{"compound": "BaPd2P2", "space_group": "P4/mmm", "method": "r2SCAN with spin–orbit coupling", "remark": "The undoped crystal's own electrons and holes change the coefficient by 10 μV/K or more up to 10²¹ per cm³ at 300 K, up to 10²¹ at 600 K and up to 10²¹ at 900 K, and the second set's often at heavier doping and lower temperature too. Those values, of which some even have their sign reversed, hang on the overlap, and on giving electrons and holes the same relaxation time. r2SCAN can close a real gap", "thermoelectric power of the undoped crystal parallel to the a axis at 300 K [uV/K]": -1, "thermoelectric power of the undoped crystal parallel to the a axis at 600 K [uV/K]": -3, "thermoelectric power of the undoped crystal parallel to the a axis at 900 K [uV/K]": -6, "thermopower S (undoped, c direction, 300 K) [uV/K]": -1, "thermopower S (undoped, c direction, 600 K) [uV/K]": -7, "thermopower S (undoped, c direction, 900 K) [uV/K]": -11}
{"compound": "Pd3P", "space_group": "Pnma", "method": "r2SCAN", "E_f [eV per atom]": -0.5}
{"compound": "LiUO5B", "space_group": "#14", "system": "evaluated at temperature T = 600 K", "method": "r2SCAN", "cubic anharmonicity of the forces at classical thermal amplitudes as a percentage of the harmonic term": 22, "percentage contribution of four-phonon processes to the scattering of heat-carrying phonons": 25, "coherence contribution to lattice thermal conductivity in percent": 28}
{"compound": "BiSb3Te3S3", "space_group": "#8", "system": "conduction-band electrons", "method": "HSE06 with spin–orbit coupling", "largest ratio of power factor to scattering time at 300 K [×10¹⁰ W/(m K² s)]": 3.5, "largest ratio of power factor to scattering time at 600 K [×10¹⁰ W/(m K² s)]": 13, "largest ratio of power factor to scattering time at 900 K [×10¹⁰ W/(m K² s)]": 25}
{"compound": "Ca2Si5N8", "space_group": "#9", "method": "r2SCAN", "hull distance [meV atom⁻¹]": 0.0, "E_coh per atom [eV per atom]": 5.80, "crystal density [g/cm³]": 3.07}
{"compound": "tungsten sulfoselenide", "space_group": "#164", "system": "hole carriers", "method": "r2SCAN with spin–orbit coupling", "remark": "The undoped crystal's own electrons and holes change the coefficient by 10 μV/K or more up to 10¹⁸ per cm³ at 900 K, and the second set's often at heavier doping and lower temperature too. Those values hang on the gap, and on giving electrons and holes the same relaxation time. r2SCAN usually makes a gap too narrow. HSE06 gives these bands a gap of 1.33 eV", "Seebeck coefficient α for a doping density of 1e+18/cm³ at 600 K [uV/K]": 551, "Seebeck coefficient α for a doping density of 1e+19/cm³ at 600 K [uV/K]": 354, "Seebeck coefficient α for a doping density of 1e+20/cm³ at 600 K [uV/K]": 168, "Seebeck coefficient α for a doping density of 1e+21/cm³ at 600 K [uV/K]": 61}
{"compound": "ZnCa2Ge2O7", "space_group": "#113", "system": "hole carriers", "method": "HSE06 with spin–orbit coupling", "Seebeck coefficient α for a doping density of 1e+18/cm³ at 600 K [uV/K]": 780, "Seebeck coefficient α for a doping density of 1e+19/cm³ at 600 K [uV/K]": 581, "Seebeck coefficient α for a doping density of 1e+20/cm³ at 600 K [uV/K]": 383, "Seebeck coefficient α for a doping density of 1e+21/cm³ at 600 K [uV/K]": 186}
{"compound": "SrAl4O7", "space_group": "C2/c", "system": "at 600 K", "method": "r2SCAN", "lattice thermal conductivity κ_L [W/m-K]": 4.5, "k_L (no isotope scattering) [W/m-K]": 4.5, "lattice thermal conductivity at a grain size of 100 nm [W/m-K]": 3.6, "lattice thermal diffusivity α_L [mm²/s]": 1.6, "C_V [MJ/(m³ K)]": 2.80, "heat-capacity-weighted mean anharmonic linewidth relative to frequency (%)": 2.4}